DFT results

Formula  Symmetry  System  Theory  Calculated electronic band gap [eV]
Nb2Al3Pt3  Pmmn, orthorhombic  superlattice with a 2 + 2 repeat  DFT-LDA  0.0